First-principles data

Crystal & Space group & Theory & Result \\
\hline
RbZn₁₃ & Fm3̄c & r2SCAN meta-GGA & average Bader volume of Rb 22.6 Å^3; average Bader volume of Zn 15.8 Å^3 \\
ZrNi₃Zn₉ & C2/m & r2SCAN meta-GGA & average Bader volume of Zr 15.3 Å^3; average Bader volume of Ni 13.0 Å^3; average Bader volume of Zn 13.6 Å^3 \\
K3NiO2 & P42/mnm & r2SCAN meta-GGA & average Bader volume of K 21.1 Å^3; average Bader volume of Ni 26.4 Å^3; average Bader volume of O 18.3 Å^3 \\
Li₃In₂(PO₄)₃ (lithium indium phosphate) & R3̄ & r2SCAN meta-GGA & average Bader volume of Li 3.2 Å^3; average Bader volume of In 11.4 Å^3; average Bader volume of P 2.8 Å^3; average Bader volume of O 16.2 Å^3 \\
AgCo2Se4 & Fd-3m & r2SCAN meta-GGA & average Bader volume of Ag 21.7 Å^3; average Bader volume of Co 10.6 Å^3; average Bader volume of Se 22.7 Å^3 \\
Sc₄MgGa₅ & P4/mmm & r2SCAN meta-GGA & average Bader volume of Sc 12.3 Å^3; average Bader volume of Mg 6.2 Å^3; average Bader volume of Ga 26.1 Å^3 \\
C₆H₉Cl₃N₂O₅Sn & P1̄ & r2SCAN+rVV10 & average Bader volume of N 13.9 Å^3; average Bader volume of H 4.4 Å^3; average Bader volume of Sn 11.3 Å^3; average Bader volume of C 8.3 Å^3; average Bader volume of O 16.4 Å^3; average Bader volume of Cl 32.6 Å^3 \\
dittmarite-type NH₄CoPO₄·H₂O & - & r2SCAN+U+rVV10 & average Bader volume of N 16.5 Å^3; average Bader volume of H 2.2 Å^3; average Bader volume of Co 9.3 Å^3; average Bader volume of P 2.8 Å^3; average Bader volume of O 14.8 Å^3 \\
Hf₃Rh₂Ga₃ & P6̄2m & r2SCAN meta-GGA & average Bader volume of Hf 13.8 Å^3; average Bader volume of Rh 20.5 Å^3; average Bader volume of Ga 19.5 Å^3 \\
Sr₂ZnRhO₆ & Fm3̄m & r2SCAN meta-GGA & average Bader volume of Sr 16.0 Å^3; average Bader volume of Zn 7.8 Å^3; average Bader volume of Rh 9.2 Å^3; average Bader volume of O 12.3 Å^3 \\
La₃PtAg & P1̄ & r2SCAN meta-GGA & average Bader volume of La 27.1 Å^3; average Bader volume of Pt 31.6 Å^3; average Bader volume of Ag 33.6 Å^3 \\
Ni₂Ge(BO₃)₂ & R3̄ & r2SCAN+U+rVV10 & average Bader volume of Ni 8.5 Å^3; average Bader volume of Ge 14.8 Å^3; average Bader volume of B 1.6 Å^3; average Bader volume of O 12.7 Å^3 \\
lanthanum stannate pyrochlore & - & r2SCAN meta-GGA & average Bader volume of La 18.1 Å^3; average Bader volume of Sn 10.2 Å^3; average Bader volume of O 14.0 Å^3 \\
Mg₁₄ZnAlO₁₆ & Pmmm & r2SCAN meta-GGA & average Bader volume of Mg 4.5 Å^3; average Bader volume of Zn 11.3 Å^3; average Bader volume of Al 3.4 Å^3; average Bader volume of O 14.0 Å^3 \\
La6TeBr8 & R-3 & r2SCAN+rVV10 & average Bader volume of La 24.9 Å^3; average Bader volume of Te 39.7 Å^3; average Bader volume of Br 36.6 Å^3 \\
2-manganese tetraphosphide & - & r2SCAN meta-GGA & average Bader volume of Mn 9.9 Å^3; average Bader volume of P 15.7 Å^3 \\
Ce(OH)₂Cl & P2₁/m & r2SCAN+U & average Bader volume of Ce 17.6 Å^3; average Bader volume of O 13.8 Å^3; average Bader volume of H 2.6 Å^3; average Bader volume of Cl 28.3 Å^3 \\
Re₂SCl₁₂ & P2₁/m & r2SCAN+rVV10 & average Bader volume of Re 12.8 Å^3; average Bader volume of S 13.2 Å^3; average Bader volume of Cl 27.8 Å^3 \\
Bi₅Cu₂O₁₂ & C2/m & r2SCAN+U & average Bader volume of Bi 16.2 Å^3; average Bader volume of Cu 7.8 Å^3; average Bader volume of O 13.1 Å^3 \\
Ba₄Pd & I4/mmm & r2SCAN+rVV10 & average Bader volume of Ba 54.0 Å^3; average Bader volume of Pd 46.1 Å^3 \\
Ag₂AuZnGa & P2₁/m & r2SCAN meta-GGA & average Bader volume of Ag 17.1 Å^3; average Bader volume of Au 20.4 Å^3; average Bader volume of Zn 13.1 Å^3; average Bader volume of Ga 14.4 Å^3 \\
CeZnSi & P6̄m2 & r2SCAN meta-GGA & average Bader volume of Ce 22.2 Å^3; average Bader volume of Zn 18.7 Å^3; average Bader volume of Si 23.8 Å^3 \\
CeRu₂P₂ & I4/mmm & r2SCAN meta-GGA & average Bader volume of Ce 18.6 Å^3; average Bader volume of Ru 15.7 Å^3; average Bader volume of P 15.4 Å^3 \\
W₂Al & P3̄m1 & r2SCAN meta-GGA & average Bader volume of W 19.3 Å^3; average Bader volume of Al 8.0 Å^3 \\
Hf₂Mn₇ & C2/m & r2SCAN meta-GGA & average Bader volume of Hf 15.3 Å^3; average Bader volume of Mn 15.0 Å^3 \\
AgPbI₃ & Cmc2₁ & r2SCAN+rVV10 & average Bader volume of Ag 25.2 Å^3; average Bader volume of Pb 26.7 Å^3; average Bader volume of I 48.0 Å^3 \\
Ba₄Rh₂AgZn & P6̄m2 & r2SCAN+rVV10 & average Bader volume of Ba 47.5 Å^3; average Bader volume of Rh 30.6 Å^3; average Bader volume of Ag 25.4 Å^3; average Bader volume of Zn 22.0 Å^3 \\
ErMn₂O₅ & Pbam & r2SCAN+U & average Bader volume of Er 12.2 Å^3; average Bader volume of Mn 7.6 Å^3; average Bader volume of O 11.7 Å^3 \\
TiFeGa₅ & P4/mmm & r2SCAN meta-GGA & average Bader volume of Ti 11.1 Å^3; average Bader volume of Fe 12.9 Å^3; average Bader volume of Ga 16.5 Å^3 \\
L21 Co₂MnSn & - & r2SCAN meta-GGA & average Bader volume of Co 12.8 Å^3; average Bader volume of Mn 11.1 Å^3; average Bader volume of Sn 16.0 Å^3 \\
Sc2CrAlC & P4/mmm & r2SCAN meta-GGA & average Bader volume of Sc 11.1 Å^3; average Bader volume of Cr 15.6 Å^3; average Bader volume of Al 28.2 Å^3; average Bader volume of C 14.6 Å^3 \\
Li₈Sb₂Se & Immm & r2SCAN meta-GGA & average Bader volume of Li 4.0 Å^3; average Bader volume of Sb 60.1 Å^3; average Bader volume of Se 48.2 Å^3 \\